Calculated properties

HSE run on hexagonal Mg3In in P63/mmc, geometry optimized at the r²SCAN level finished: mean Fermi velocity = 11.1 ×10⁵ m/s
r2SCAN+SOC run on hexagonal SnNb3S6 in P63/mcm, geometry optimized at the r²SCAN level finished: mean Fermi velocity = 3.82 ×10⁵ m/s
GGA-PBEsol run on rhombohedral LaMo6S8 in R-3, geometry optimized at the r²SCAN level finished: mean Fermi velocity = 1.68 ×10⁵ m/s
LAK run on BaAg5 in P6/mmm, r2SCAN structure finished: mean Fermi velocity = 7.65 ×10⁵ m/s
r²SCAN run on CrB-type SrGe in Cmcm, r2SCAN structure, axes c < a < b finished: mean Fermi velocity = 5.70 ×10⁵ m/s
r²SCAN run on monoclinic Ca5Au2 in C2/c, structure optimized with r2SCAN, axes chosen so that a > c > b finished: mean Fermi velocity = 3.97 ×10⁵ m/s
HSE run on tetragonal BaCu6As2 in P4/mmm, geometry optimized at the r²SCAN level finished: mean Fermi velocity = 9.32 ×10⁵ m/s
HSE run on padmaite (BiPdSe), geometry optimized at the r²SCAN level finished: mean Fermi velocity = 5.13 ×10⁵ m/s
HSE run on LaRh2P2 in P4/nmm, r2SCAN structure finished: mean Fermi velocity = 5.45 ×10⁵ m/s
r²SCAN run on tetragonal Hf2Hg in I4/mmm, geometry optimized at the r²SCAN level (remark: the lattice has imaginary phonons at 295 K in one or more functionals) finished: mean Fermi velocity = 4.80 ×10⁵ m/s
GGA-PBEsol run on orthorhombic Pt5Ga3 in Cmmm, at the r2SCAN equilibrium geometry, lattice constants ordered c < a < b (remark: the lattice has imaginary phonons at 295 K in one or more functionals) finished: mean Fermi velocity = 6.55 ×10⁵ m/s
r2SCAN+SOC run on orthorhombic Ni3Sb, structure optimized with r2SCAN, axes chosen so that b > c > a finished: mean Fermi velocity = 4.40 ×10⁵ m/s
HSE run on tetragonal ZrNiP2 in P4/nmm, geometry optimized at the r²SCAN level finished: mean Fermi velocity = 7.69 ×10⁵ m/s
HSE run on orthorhombic YAuAl in Pnma, geometry optimized at the r²SCAN level, axis convention b < a < c finished: mean Fermi velocity = 5.66 ×10⁵ m/s
HSE run on LuNiGe3 in Cmmm, r2SCAN structure, axes c < a < b finished: mean Fermi velocity = 9.24 ×10⁵ m/s
r²SCAN run on orthorhombic Mo2BC in Cmcm, at the r2SCAN equilibrium geometry, lattice constants ordered c < a < b (remark: the lattice has imaginary phonons at 295 K in one or more functionals) finished: mean Fermi velocity = 5.42 ×10⁵ m/s
LAK run on C15 ZrMo2 in Fd-3m, r2SCAN structure finished: mean Fermi velocity = 6.46 ×10⁵ m/s
r²SCAN run on hexagonal ScRhGe in P-62m, geometry optimized at the r²SCAN level finished: mean Fermi velocity = 6.08 ×10⁵ m/s
LAK run on cubic Pt3Ga7 in Im-3m, geometry optimized at the r²SCAN level finished: mean Fermi velocity = 8.82 ×10⁵ m/s
LAK run on tetragonal BaAuSn3 in I4mm, geometry optimized at the r²SCAN level finished: mean Fermi velocity = 10.7 ×10⁵ m/s
HSE run on orthorhombic ScNiSn in Pnma, geometry optimized at the r²SCAN level, axis convention b < a < c finished: mean Fermi velocity = 6.04 ×10⁵ m/s
r2SCAN+SOC run on half-Heusler ZrNiBi, geometry optimized at the r²SCAN level finished: mean Fermi velocity = 4.69 ×10⁵ m/s
r²SCAN run on hexagonal Lu2Ni12As7 in P-6, geometry optimized at the r²SCAN level finished: mean Fermi velocity = 2.14 ×10⁵ m/s
r2SCAN+SOC run on Ba3Pt4Al4 in Cmcm, r2SCAN structure, axes b < a < c finished: mean Fermi velocity = 3.32 ×10⁵ m/s
LAK run on Pd5InAs in P4/mmm, r2SCAN structure finished: mean Fermi velocity = 6.97 ×10⁵ m/s
HSE run on orthorhombic Y2Ir3Ge5 in Ibam, at the r2SCAN equilibrium geometry, lattice constants ordered c < a < b finished: mean Fermi velocity = 4.62 ×10⁵ m/s
LAK run on ZrRuP in Pnma, r2SCAN structure, axes b < a < c finished: mean Fermi velocity = 3.08 ×10⁵ m/s
GGA-PBEsol run on tetragonal LaIrGe3 in I4mm, geometry optimized at the r²SCAN level finished: mean Fermi velocity = 5.97 ×10⁵ m/s
GGA-PBEsol run on tetragonal CoIn3 in P42/mnm, geometry optimized at the r²SCAN level finished: mean Fermi velocity = 4.02 ×10⁵ m/s
LAK run on ZrPtGe in Pnma, r2SCAN structure, axes b < a < c (remark: its Fermi surface is small, so slight doping could change this greatly) finished: mean Fermi velocity = 3.48 ×10⁵ m/s
r2SCAN+SOC run on alpha-ThSi2-type LaSi2, geometry optimized at the r²SCAN level finished: mean Fermi velocity = 7.23 ×10⁵ m/s
LAK run on tetragonal CaZn2Al2 in I4/mmm, geometry optimized at the r²SCAN level finished: mean Fermi velocity = 9.92 ×10⁵ m/s